DFT results

formula & space group & case & theory & remark & result \\
\hline
bond cleavage in Mo(NH)(CO)2* yielding MoN(CO)2* and H* on the Mo/N-terminated (001) facet of β-phase Mo2N & - & - & harmonic transition-state theory on rev-vdW-DF2 & this method missed its lab check on barriers & log10(kf/s⁻¹) at 200 °C 4.8; log10(kf/s⁻¹) at 300 °C 6.3; log10(kf/s⁻¹) at 400 °C 7.3; log10 of the reverse rate constant in s⁻¹ at 300 °C, per site at unit coverages 5.0 \\
cation-deficient wurtzite Zn0.67Mg0.33O with 4.17% of cation sites vacant to compensate Al on 8.33% of cation sites & - & no applied stress, one SQS realization with cell contents Zn26Mg16Al4O48 & r2SCAN+rVV10 & not checked against measurements & open-circuit LA velocity along c, vL^D 6.52 km s⁻¹ \\
α-cristobalite SiO2(101) with 2.4 OSiMe3 and 2.4 OH per nm² & - & surface C atom (bonded to 3 H, and to C of the adsorbate; 2.0 Å below the adsorbate-free surface's top heavy atom) beside reacted hexafluorobutadiene (turned into C5H3F6 (with CH3 from the slab, on Si)), coverage 0.61 per nm² & r2SCAN on r2SCAN+rVV10 geometries & one of several forms of this termination; other products may be lower & atoms-in-molecules (AIM) charge on C in the ground state 0.01 e; q_Bader(C) with the core hole (hole charge included) -1.12 e \\
clean TiN(100) & - & reaction [C2H5O]* + MoCl5 → Cl* + [C2H5O]MoCl4 at a full inhibitor layer of ethanol (bound by EtOH → C2H5O* + ½ H2; 6.7 per nm²), 1.78 nm² supercell & r2SCAN+rVV10 & not checked against measurements; from a constrained structure, not a true saddle; the adsorbed precursor is ionized, so this holds only at about one per cell & activation energy from the adsorbed state 1.65 eV \\
gaseous BBr3(thf) & - & name: tribromo(tetrahydrofuran)boron & ωB97M-V//ωB97X-D3(BJ) & - & bromine 4p content of the orbital vacated by vertical electron removal 100 %; rms radius of the hole orbital for vertical ionization 2.3 Å \\
the gas-phase reaction InBr3(OMe2) → InBr3 + Me2O & - & - & CCSD(T)//PBE0-D3(BJ) & - & BDE at 298 K 95.7 kJ/mol \\
elementary step RuO2* + * → RuO* + O* on RuAl(100) with Al termination & - & - & harmonic transition-state theory on r2SCAN+rVV10//rev-vdW-DF2 & the same calculation in rev-vdW-DF2 missed its lab check on barriers; an earlier saddle may be higher; only an estimate, as no saddle converged & log10(kf/s⁻¹) at 200 °C 2.8; log10(kf/s⁻¹) at 300 °C 4.4; log10(kf/s⁻¹) at 400 °C 5.6; log10 of the reverse rate constant in s⁻¹ at 300 °C, per site at unit coverages 8.3; log10 of the reactive sticking probability at 300 °C 0.0 \\
GaP & - & C at the Ga position, charge state -1, off-center C, free-carrier scattering neglected & PBEsol (partly with r2SCAN force constants) + T-matrix and Boltzmann transport & the same calculation in r2SCAN missed its lab check on dopants that give free carriers; the defect's scattering is probably a little low; from a small supercell, whose images affect the defect strongly & defect density threshold for 10% suppression of κph at room temperature 3.1e+18 cm^-3; defect density threshold for 50% suppression of κph at room temperature 4.5e+19 cm^-3 \\
amorphous InGaZnO4 generated with a cooling rate of 270 K/ps & - & Zn atom (neighbours O at 1.82, 1.87 and 1.99 Å; nearest metal Zn at 2.90 Å; 2.66 Å from the defect) at interstitial H (charge +1; as a hydroxyl; nearest metals Zn at 2.3 Å, In at 2.6 Å, Ga at 2.6 Å, Zn at 2.7 Å and In at 3.0 Å) & HSE06 on r2SCAN geometries & such values missed their lab check; a learned potential made the glass & C_Q(⁶⁷Zn) 53.1 MHz; EFG tensor asymmetry 0.74 \\
gas-phase dissociative ionization e⁻ + WCl5(OMe2) → WCl4(OMe2) + Cl⁺ + 2 e⁻ & - & - & ωB97M-V//ωB97X-D3(BJ) & not checked against measurements & 0 K thermochemical threshold energy 15.60 eV \\
Y3Zn11 & Immm, No. 71 & structure optimized with r2SCAN, axes chosen so that c > b > a & HSE06 & - & average carrier speed at the Fermi level 6.53 ×10⁵ m/s \\
H-terminated Si(111) with one H per top-layer Si atom & - & etch step (*Si)SiH2F + HCl(g) → *SiH + SiH2ClF(g) (HCl breaking the last Si-Si back bond), 1.15 nm² surface cell & transition-state theory on rev-vdW-DF2//r2SCAN+rVV10 & r2SCAN+rVV10 missed its lab check on barriers & log10 of the rate per vacant site in s⁻¹ for barrier crossing from the gas phase, 1 Torr and 25 °C -14.2; log10 of the rate per vacant site in s⁻¹ for barrier crossing from the gas phase, 1 Torr and 250 °C -7.2; log10 of the rate per vacant site in s⁻¹ for barrier crossing from the gas phase, 1 Torr and 600 °C -3.3; log10 k (k in s⁻¹) at 25 °C, starting from the adsorbed state -7.9; log10 k (k in s⁻¹) at 250 °C, starting from the adsorbed state 0.3 \\
Y single atom + V_Te(top) + V_Te(bottom), same column, in free-standing 1H-MoTe2 monolayer & - & adsorption configuration, supercell of 61 atoms excluding the adatom & r2SCAN+rVV10 & - & HOMO level, with the atom-side vacuum level as zero -4.48 eV; E_LUMO − E_vac (atom side) -3.76 eV \\
gaseous AlBr3(OMe2) & - & name: tribromo(dimethyl ether)aluminium & PBE0-D3(BJ)//ωB97X-D3(BJ) & not checked against measurements & vertical IP 9.54 eV; adiabatic ionization energy 9.17 eV; EA_ad (anion is a loosely bound fragment complex) 0.53 eV; VDE of the anionic complex of weakly interacting fragments 2.88 eV \\
non-defective In–O bond near the a-Al2O3/In2O3(001) (bixbyite) interface & - & 0.6 Å into the bixbyite In2O3 from interface 2, total charge 0, reaction: In-O + H2 → In-H + H-O & HISS & one path at one site in one model; not checked against measurements & initial-state energy relative to the isolated neutral site and gas-phase H2 0.55 eV; saddle-point energy relative to the neutral site and H2 at infinite separation 1.93 eV; relative energy of the final state (zero: separated neutral site and H2 gas molecule) 1.81 eV \\
ZnTe & - & P at the Te position, Δμi = 0 for all elements, relative to the elemental phases & r2SCAN+rVV10 with HSE06 band edges & not checked against measurements & energy of defect formation with the Fermi level at the gap centre 0.45 eV; q minimizing the formation energy E_f(q) at EF = Eg/2 above the VBM -1 e \\